Calculations on LiI (Fm3̄m) (at 1 GPa) with GW (G0W0@PBE) yield a calculated Eg (direct) of 6.117 eV. In the lab, LiI (rock salt, Fm-3m) at ambient pressure shows a band gap of 6.1 eV (mostly low-temperature values).
Calculations on Mg₃CdSe₄ (P4̄3m) with PBE0@PBE yield a calculated Eg (direct) of 3.675 eV.
Calculations on CsO3Cl (R3m) with GGA-PBEsol yield a calculated Eg (direct) of 5.187 eV.
Calculations on cubic GaAs (at 1.5 GPa) with HSE yield a calculated Eg (direct) of 1.586 eV. Experiment gives GaAs (F-43m) at ambient pressure a band gap of 1.42 eV (300 K, bulk).
Calculations on cooperite (PtS) with GGA-PBEsol yield a calculated Eg (direct) of 0.524 eV. In the lab, it shows an optical gap of 0.8 eV (298 K).
With GW (G0W0@PBEsol), we obtain for BaMg₂As₂ (P3̄m1) (cell parameters taken from BaMg₂Sb₂) a calculated Eg (direct) of 1.383 eV.
Calculations on zinc-blende CdS (F4̄3m) (+4.5% (001) biaxial strain, out-of-plane dimension fixed) with GGA-PBEsol yield a calculated Eg (direct) of 0.741 eV. In the lab, unstrained CdS (sphalerite, F-43m) shows a band gap of 2.4 eV.
Calculations on zinc-blende BeS (F4̄3m) (+3% uniaxial strain parallel to [111]) with r2SCAN0 yield a calculated Eg (direct) of 7.345 eV.
With HSE, we obtain for ScAlNAs (P3m1) (cell parameters taken from GaAlNAs) a calculated Eg (direct) of 1.409 eV.
With HSE06@PBE, we obtain for rhombohedral perovskite KNbO₃ (-0.75% equibiaxial strain in (0001)) a calculated Eg (direct) of 4.744 eV.
With HSE06@PBE, we obtain for sphalerite (ZnS) (at 7.5 GPa) a calculated Eg (direct) of 3.838 eV. Measurements on ZnS (zincblende, F-43m) at ambient pressure find a band gap of 3.8 eV (direct).
With mBJ, we obtain for ScGaN₂ (P4̄m2) (cell parameters taken from ScAlN₂) a calculated Eg (direct) of 4.264 eV.